{"formula": "La₄Ni₃PdZn₂", "sg": "Cm", "xc": "MACE-MPA-0 (machine-learned potential)", "shear modulus (VRH average) [GPa]": 16.71, "isotropic Young's modulus in the Voigt–Reuss–Hill (VRH) scheme [GPa]": 46.06, "highest zone-center phonon frequency of the computed cell [1/cm]": 155.6, "mixing energy relative to La₂Ni₂Zn and La₂Pd₂Zn in the Immm structure [meV atom⁻¹]": -1.000, "polycrystalline Poisson's ratio ν (Hill average)": 0.378, "polycrystalline longitudinal elastic wave velocity v_l [km s⁻¹]": 3.369}
{"formula": "Mg₃LaY₂Ag₃", "sg": "Amm2", "xc": "PET-OMat-S (machine-learned potential)", "shear modulus (VRH average) [GPa]": 9.70, "isotropic Young's modulus in the Voigt–Reuss–Hill (VRH) scheme [GPa]": 27.32, "highest zone-center phonon frequency of the computed cell [1/cm]": 227.6, "mixing energy relative to MgLaAg and MgYAg in the P-62m structure [meV atom⁻¹]": 5.649, "polycrystalline Poisson's ratio ν (Hill average)": 0.408, "polycrystalline longitudinal elastic wave velocity v_l [km s⁻¹]": 3.424}